hexagonal MnS in P6₃/mmc was studied in HSE, where its theoretical least direct gap equals 3.23 eV.
In experiments on Al0.5In0.5N (alloy, wurtzite, P63mc), the optical gap is 2.56 eV (film, sputtered on sapphire, degenerate n-type 10^20-10^21 cm-3, Burstein-Moss shifted). Within r²SCAN, orthorhombic InAlN₂ in Pmc2₁ is found to have a theoretical least direct gap of 1.78 eV.
hexagonal KBaP in P6₃/mmc was studied in HSE, where its theoretical least direct gap equals 1.60 eV.
monoclinic TlBiO₂ in P2/c was studied in HSE, where its theoretical least direct gap equals 2.61 eV and its density equals 7.85 g/cm³.
rhombohedral TaB₂PO₈ in R3 was studied in r2SCAN+rVV10, where its theoretical least direct gap equals 5.58 eV.
Within HSE, cubic CaGeTe₂ in Fd3̄m is found to have a theoretical least direct gap of 2.33 eV.
Within HSE, tetragonal NaCaYCdF₈ in I4̄m2 is found to have a theoretical least direct gap of 7.54 eV.
Within HSE, AgPS3 in C2/m is found to have a theoretical least direct gap of 2.64 eV.
tetragonal CdIn₂SiP₄ in I4̄2m was studied in r²SCAN, where its theoretical least direct gap equals 1.70 eV.
trigonal PbThI₆ in P3̄1c was studied in HSE, where its theoretical least direct gap equals 3.21 eV.
Within r2SCAN+rVV10, orthorhombic KSrPSe₃S in Pnma is found to have a theoretical least direct gap of 2.04 eV.
trigonal Lu₂AgBiTe₂ in P3̄m1 was studied in HSE, where its theoretical least direct gap equals 1.83 eV.
Te3O5F2 in P21 was studied in HSE, where its theoretical least direct gap equals 4.43 eV and its theoretical band gap with spin-orbit coupling equals 4.18 eV.
Rb2Pb2O3 in R32 was studied in HSE, where its theoretical least direct gap equals 2.40 eV, its density equals 6.00 g/cm³ and its energy above competing phases equals 20 meV/atom.
monoclinic Th₂SiO₆ in C2 was studied in HSE, where its theoretical least direct gap equals 6.41 eV.
Within HSE, rhombohedral TlYTe₂ in R3m is found to have a theoretical least direct gap of 2.24 eV.
tetragonal CuZnPS₄ in I4̄ was studied in HSE, where its theoretical least direct gap equals 3.48 eV, its density equals 3.35 g/cm³ and its energy above competing phases equals -18 meV/atom.
monoclinic BiCH₃Cl₂ in Cm was studied in HSE, where its theoretical least direct gap equals 3.76 eV.
Within HSE, orthorhombic Li₃RhH₄ in Cmcm is found to have a theoretical least direct gap of 1.15 eV.
orthorhombic Sc(CN₂)F in Pmmm was studied in HSE, where its theoretical least direct gap equals 4.07 eV, its density equals 2.41 g/cm³ and its energy above competing phases equals 20 meV/atom.
Within HSE, suolunite (Ca₂Si₂O₅(OH)₂·H₂O) is found to have a theoretical least direct gap of 7.07 eV.
Within HSE, orthorhombic Li₃AgS₂ in Ibam is found to have a theoretical least direct gap of 3.19 eV, a density of 3.09 g/cm³ and an energy above competing phases of 10 meV/atom.
monoclinic Ti₂O₃(OH)₂·2H₂O in C2/m was studied in HSE, where its theoretical least direct gap equals 4.60 eV.
rhombohedral Na₂SrPb₂Te₄ in R3̄m was studied in HSE, where its theoretical least direct gap equals 2.10 eV.